Calculated properties

| Compound | Case | Theory | Remark | Result | experiment |
|---|---|---|---|---|---|
| Fm-3m CrN(100) on Fm-3m BaS(100) | - | r2SCAN+rVV10 | - | ideal work of separation (W_sep) 0.70 J/m2; minimum distance across the interface d_min 2.58 Å; interface dipole 0.95 eV | - |
| W₂C (010)/LiNbO₂ (0001) junction | - | r2SCAN+rVV10 | - | minimum distance across the interface d_min 2.08 Å; interface dipole 2.75 eV | - |
| Rh/GaAs (001) stack | - | r2SCAN with HSE06 band edges | this method failed a lab check: a barrier's change between two contacts on one III–V crystal; this method failed a lab check: a barrier's change between two nitrides or other such compounds on Si or Ge | φBn 0.69 eV; φBp 0.54 eV | Rh on GaAs: Schottky barrier for electrons 0.9 eV ((100) face, n-type, air-exposed surface, interfacial reaction likely) |
| Ba₅Ta₄O₁₅ (0001) with a Sc₂C (0001) overlayer | - | r2SCAN+rVV10 with HSE06 band edges | this method failed a lab check: a barrier's change between two metals on one substrate | φBn 0.50 eV; φBp 3.85 eV | - |
| ErAs/CdZnTe₂ (001) stack | - | r2SCAN with HSE06 band edges | this method failed a lab check: a barrier's change between two contacts on one III–V crystal; this method failed a lab check: a barrier's change between two nitrides or other such compounds on Si or Ge; 4f levels left out | φBn 1.35 eV; φBp 0.13 eV | - |
| tetragonal BaTiO₃ (110) with a PdCoO₂ (011̄2) overlayer | - | r2SCAN+rVV10 with HSE06 band edges | this method failed a lab check: a barrier's change between two metals on one substrate | φBn 0.20 eV; φBp 3.08 eV | - |
| TaSi₂ (0001) with a Pb (001) overlayer | - | r2SCAN+rVV10 | - | separation work 1.56 J/m2; adhesion work (no more than twice the surface energy of the metal) 0.93 J/m2; wetting angle 0 deg; interface distance d_int 2.43 Å | - |
| CuBr (110) on an InGaP₂ (100) [zincblende (110)] substrate, fit 3 | - | HSE06 hybrid DFT | this method missed its lab check | barrier height for holes going from CuBr to InGaP₂ 0.45 eV; barrier height for electrons going from InGaP₂ to CuBr 0.83 eV | - |
| Zr₂InN (0001)/PtS₂ (0001) junction | - | r2SCAN+rVV10 | - | minimum distance across the interface d_min 2.50 Å; interface dipole -0.94 eV | - |
| Ir(001) on TaN-ended TaN(10−11) (tungsten carbide structure) | - | r2SCAN+rVV10 | this method failed its lab check | separation work 4.94 J/m2; adhesion work (no more than twice the surface energy of the metal) 4.94 J/m2; wetting angle 67 deg | - |
| Ge substituting for Si at the CoSi₂(110)/Si(110) interface | 1.59·10¹⁴ at./cm² | HSE06 hybrid DFT | an idealized interface; the same calculation in r2SCAN failed its lab check | n-type Schottky barrier height 0.45 eV; SBH for holes 0.70 eV | - |
| PtSn2 on GaN(0001) | - | r2SCAN with HSE06 band edges | this method failed its lab check | φBn 1.14 eV; φBp 2.01 eV | - |
| MgF₂ (100) with a DyH₂ (111) overlayer | - | r2SCAN+rVV10 with HSE06 band edges | this method failed a lab check: a barrier's change between two metals on one substrate; 4f levels left out | φBn 1.57 eV; φBp 8.06 eV | - |
| CaAg (010)/La₂O₂S (0001) junction | - | r2SCAN+rVV10 | - | minimum distance across the interface d_min 2.34 Å; interface dipole 0.77 eV | - |
| Mg-for-In substitution at the Au/InP interface, Au(001) on InP(001) | 1.43·10¹⁴ at./cm² | HSE06 hybrid DFT | a lone dopant may differ; an idealized interface; the same calculation in r2SCAN failed its lab check on Si and Ge | n-SBH shift relative to the undoped interface 0.16 eV | - |
| bilayer TiTeSe₄ | - | r2SCAN+rVV10 | - | normal stiffness 52.2 GPa/nm; interfacial shear stiffness 16.7 GPa/nm; vdW gap between facing atomic planes 2.939 Å | - |